Computed values

Hf2TiS3Se3 [P3m1, No. 156], I_Se (site 1 of 3), 1/12 substitution / DFT-PBEsol / computed HOMO-LUMO energy gap ΔE_HL 0.000 eV
PbSn4Se5 [I4/mmm, No. 139], Cu_Sn (site 2 of 2), doped with 12.5% copper / DFT-PBE / computed HOMO-LUMO energy gap ΔE_HL 0.000 eV
InGa3As3Sb [Cm, No. 8], C_As (next to 2 Ga and 2 In), doped with 16.7% carbon / DFT-PBEsol / computed HOMO-LUMO energy gap ΔE_HL 0.000 eV
PdSeS [P21/c], Sb substituting for S, 1 in 8 / DFT-r2SCAN / computed HOMO-LUMO energy gap ΔE_HL 0.000 eV
In2GaN3 [P3m1, No. 156], Cd_Ga (site 1 of 2), 1/6 substitution / DFT-PBE / computed HOMO-LUMO energy gap ΔE_HL 0.000 eV / computed largest energy gap near the Fermi level 0.219 eV
diamond (C), neutral C_i, 32-site supercell / PBE0 / computed HOMO-LUMO energy gap ΔE_HL 3.158 eV / M_tot per cell 2 Bohr magnetons / maximum site-projected spin moment 0.262 Bohr magnetons
ordered GaTe0.5Se0.5 [P-6m2, No. 187] / PBE+D3(BJ) / computed HOMO-LUMO energy gap ΔE_HL 0.168 eV
Zn6S5Te [P3m1, No. 156], Cl_S (site 4 of 5), 1/20 substitution / DFT-PBEsol (remark: doubtful: the moment doesn't fit the electron count, so bands are partly filled on this k-mesh) / computed HOMO-LUMO energy gap ΔE_HL 0.000 eV
GeSi2 [P3m1, No. 156], neutral V_Ge (next to 4 Ge), 36-site supercell / DFT (LDA) / computed HOMO-LUMO energy gap ΔE_HL 0.000 eV
Na2Cu4S3 [C2/m, No. 12], As_S (site 1 of 3), doped with 16.7% arsenic / DFT-r2SCAN / computed HOMO-LUMO energy gap ΔE_HL 0.000 eV
In2Ga4PAs5 [Pm, No. 6], Ti_In (next to 2 As and 2 P), 1/4 substitution / DFT-HSE06 / computed HOMO-LUMO energy gap ΔE_HL 0.951 eV / M_tot per cell 1 Bohr magnetons / maximum site-projected spin moment 0.887 Bohr magnetons
ordered WS0.25Se1.75 [Pm, No. 6], neutral V_W (site 2 of 4), 24-site supercell / optB86b-vdW / computed HOMO-LUMO energy gap ΔE_HL 0.080 eV
LiHgP [R3m, No. 160], biaxially strained by +3% in the (111) plane / DFT-r2SCAN / computed HOMO-LUMO energy gap ΔE_HL 0.068 eV
InAlPSb [R3m, No. 160], Sn_Sb, 1/7 substitution / DFT-PBE / computed HOMO-LUMO energy gap ΔE_HL 0.000 eV
KReO4 [C2/c, No. 15], neutral V_O, 24-site supercell / PBE0@PBE / computed HOMO-LUMO energy gap ΔE_HL 4.075 eV
ordered Si0.5Ge0.5 [P-3m1, No. 164], Al_Si (next to 4 Si), 1/16 substitution / DFT-PBE / computed HOMO-LUMO energy gap ΔE_HL 0.000 eV
CsICl2 [R-3m, No. 166], neutral Cl_i, 32-site supercell / HSE06@PBE / computed HOMO-LUMO energy gap ΔE_HL 1.341 eV / M_tot per cell 1 Bohr magnetons / maximum site-projected spin moment 0.194 Bohr magnetons
Sb2Se2Te, Si substituting for Sb (next to 6 Se) in a sheet, under -1.6% of biaxial strain in its plane, 7.14% Si / PW91 / computed HOMO-LUMO energy gap ΔE_HL 0.000 eV
CaMn2Sb2 [P-3m1, No. 164], Pb_Sb, 1/12 substitution / DFT-PBE / computed HOMO-LUMO energy gap ΔE_HL 0.000 eV
Lu4NiCd [F-43m, No. 216], neutral V_Cd, 24-site supercell / DFT-PBEsol / computed HOMO-LUMO energy gap ΔE_HL 0.000 eV
Ga4Al2N3P3 [P3m1, No. 156], neutral P_N (site 1 of 3), 36-site supercell / DFT-HSE06 / computed HOMO-LUMO energy gap ΔE_HL 0.054 eV
ordered Sb2Se0.5Te2.5 [P1, No. 1], neutral Se_Sb (site 1 of 4), 30-site supercell / DFT-PBE / computed HOMO-LUMO energy gap ΔE_HL 0.000 eV
Ga2Te5 [I4/m], Sn substituting for Ga, 1 in 8 / DFT-PBEsol / computed HOMO-LUMO energy gap ΔE_HL 0.000 eV
InN [F-43m, No. 216], Mn_In, 1/16 substitution / DFT-PBEsol / computed HOMO-LUMO energy gap ΔE_HL 0.000 eV
RbSn2AsBr2 [P-6m2, No. 187], Se_Br, 1/8 substitution / DFT-HSE06 / computed HOMO-LUMO energy gap ΔE_HL 0.000 eV
ordered MoS0.5Te1.5 [P3m1, No. 156], neutral V_Mo (next to 3 S and 3 Te), 24-site supercell / DFT-HSE06 (remark: doubtful: the moment doesn't fit the electron count, so bands are partly filled on this k-mesh) / computed HOMO-LUMO energy gap ΔE_HL 0.000 eV / M_tot per cell 1.5 Bohr magnetons / maximum site-projected spin moment 0.438 Bohr magnetons
GeSi3 [Pmn21], neutral Ge vacancy, 32-atom cell / GFN1-xTB (tight binding) / computed HOMO-LUMO energy gap ΔE_HL 0.000 eV
cuprite Cu2O, neutral O_i, 24-site supercell / LDA+U / computed HOMO-LUMO energy gap ΔE_HL 0.000 eV
ordered Ge0.875Si0.125 [P3m1, No. 156], Ga_Ge (site 2 of 7), doped with 3.57% gallium / GFN1-xTB (tight binding) / computed HOMO-LUMO energy gap ΔE_HL 0.000 eV
ordered Cd0.75Hg0.25Te [R3m, No. 160], Bi_Te (site 4 of 4), 1/16 substitution / r2SCAN+rVV10 (remark: doubtful: the moment doesn't fit the electron count, so bands are partly filled on this k-mesh) / computed HOMO-LUMO energy gap ΔE_HL 0.000 eV
InSb [P3m1, No. 156] / DFT-HSE06 / computed HOMO-LUMO energy gap ΔE_HL 0.148 eV
BiSb3Se3Te3 [P1, No. 1] / PBE+D3 / computed HOMO-LUMO energy gap ΔE_HL 0.124 eV